First-principles data

Formula	Method	Remark	Rate per path of hopping on the terrace (25 °C) [s⁻¹]	Rate per path of hopping on the terrace (100 °C) [s⁻¹]	Rate per path of hopping on the terrace (250 °C) [s⁻¹]	Rate per path of hopping on the terrace (400 °C) [s⁻¹]
single ruthenium adatom at a B step with a triangular microfacet on Ru(0001), with Ta in every third edge site	transition-state theory on r2SCAN+rVV10 with PBEsol's prefactor	this method missed its lab check on barriers; the program warned about an electronic state; the slab's magnetism may be an artefact; the added element's arrangement is assumed	300	32000	6.6e+06	1.3e+08